DFT results

reaction Rh(cod)(Cp)* + O* → Rh(cod)* + cyclo[CH(O)CHCHCHCH]* on Rh(111) precovered with 5.1 O per nm², 1.57 nm² cell, cod: 1,5-cyclooctadiene
functional: harmonic transition-state theory on r2SCAN+rVV10//rev-vdW-DF2
remark: the same calculation in rev-vdW-DF2 missed its lab check on clean surfaces' barriers; the path may rise further; only an estimate, as no saddle converged; the slab's lower magnetic state isn't used; may be too fast, as any rise to the separated fragments isn't counted
200 °C forward rate constant per site at unit coverages, log10(k/s⁻¹): -0.4
300 °C forward rate constant per site at unit coverages, log10(k/s⁻¹): 1.8
400 °C forward rate constant per site at unit coverages, log10(k/s⁻¹): 3.4